{"compound": "triclinic Zr2Ti4MoN7", "space_group": "No. 2", "system": "Vac(N)^{0} defect (next to 1 Mo, 4 Ti and 1 Zr), 42-atom cell", "method": "DFT-PBEsol", "remark": "doubtful: this method may have relaxed the cell to another structure than the given one", "density of states within about 0.4 eV of the Fermi level [states/eV per atom]": 0.428}
{"compound": "rhombohedral V3MoO6", "space_group": "No. 146", "system": "N(O) defect (site 2 of 2), 1 in 24", "method": "DFT (LDA)", "remark": "doubtful", "density of states within about 0.4 eV of the Fermi level [states/eV per atom]": 0.646, "spin polarisation near the Fermi level [%]": 43.51, "net spin moment of the cell [μB]": 12.62, "largest spin moment on one atom [μB]": 1.377}
{"compound": "SrCaPdGa", "space_group": "C2", "system": "In substituting for Ga, 1 in 7", "method": "MS-PBEl", "density of states within about 0.4 eV of the Fermi level [states/eV per atom]": 0.608}
{"compound": "CsCl-type potassium fluoride", "system": "Br(F) defect, 1 in 16", "method": "DFT-HSE06", "lattice constant a [Å]": 3.303, "mean distance from the doped site to its 8 nearest neighbours [Å]": 3.080, "change in volume per atom [%]": 7.306}
{"compound": "cubic Cu7Si", "space_group": "No. 225", "system": "Ge(Si) defect, 1 in 4", "method": "HSEsol", "density of states within about 0.4 eV of the Fermi level [states/eV per atom]": 0.187}
{"compound": "hexagonal LaCu2Ga3", "space_group": "No. 191", "system": "Pb(Ga) defect, 1 in 18", "method": "DFT-r2SCAN", "substitution energy [eV]": 1.18}
{"compound": "orthorhombic Y3Sc2InN6", "space_group": "No. 25", "method": "SevenNet-l3i5 (machine-learned potential)", "energy of formation [eV per atom]": -1.43}
{"compound": "Nb2Cr", "space_group": "I4/mmm", "system": "neutral B interstitial, 27-atom cell", "method": "DFT-r2SCAN", "largest shift of a host atom [Å]": 0.342}
{"compound": "tetragonal SnHg3Se4(100) slab", "space_group": "No. 121", "system": "12.5 Å film", "method": "DFT-HSE06", "ionization potential [eV]": 5.21}
{"compound": "monoclinic In3Au2Sb5", "space_group": "No. 12", "method": "MACE-MPA-0 (machine-learned potential)", "energy of formation [eV per atom]": -0.02}
{"compound": "Sc2PdGa3", "space_group": "P63/mmc", "method": "DFT (LDA)", "density of states within about 0.4 eV of the Fermi level [states/eV per atom]": 0.792}
{"compound": "tetragonal W8Ge2GaSi13", "space_group": "No. 107", "system": "close pair", "method": "optB88-vdW", "density of states within about 0.4 eV of the Fermi level [states/eV per atom]": 0.207}
{"compound": "monoclinic ordered CuInSe0.5S1.5", "space_group": "No. 5", "method": "r²SCAN+D3(BJ)", "energy of formation [eV per atom]": -0.65}
{"compound": "monoclinic RbCaBrI2", "space_group": "No. 11", "system": "Se(Br) defect, 1 in 6", "method": "r²SCAN+D3(BJ)-ATM", "remark": "doubtful: the result may have an error that comes from the set-up or the analysis", "largest spin moment on one atom [μB]": 0.686}
{"compound": "Sc2Rh5AlB2", "space_group": "P4/mbm", "system": "C substituting for B, 1 in 8", "method": "r²SCAN+SOC", "substitution energy [eV]": 2.01}
{"compound": "Ni8Sn2Sb", "space_group": "Immm", "system": "neutral Ni vacancy (10-fold site), 33-atom cell, from the pure elements", "method": "r²SCAN+rVV10", "defect formation energy [eV]": 0.50}